Calculated properties

We ran r²SCAN+rVV10 on triclinic Cd3TeO5 (space group P-1) and found that its net magnetic moment is 0.00 μB per atom.
We ran r²SCAN+DMFT at 600 K with a fixed double counting on tetragonal Ti-Co-Rh-In compound Ti5Co8Rh2In5 (space group I4/m) (double counting: fixed, bands: r2scan, kelvin: 600) and found that its magnetic ions' share of the states at the poorer edge of the gap by DMFT, taken as 0 if there is no gap or a wide band sets it is 0.00 %.
We ran r²SCAN+rVV10 on trigonal IrHfSiTe6 (space group P312) and found that its volume is 28.3 Å³ per atom.
When orthorhombic Ba3RhAs3 (barium rhodium arsenide) (space group Cmcm) is calculated with r2SCAN meta-GGA, the formation energy is -0.96 eV per atom.